DFT results

TiVN2 in Pmm2, no. 25, biaxially strained by +2% in the (010) plane, cell otherwise fixed
functional: LDA
density of states N(E) averaged over approximately EF ± 0.2 eV: 0.796 states/eV per atom
mean Fermi velocity ⟨vF⟩: 2.108 10⁵ m/s
E_strain: 17.79 meV/atom
half-trace of the in-plane stress tensor (compression negative): 15.92 GPa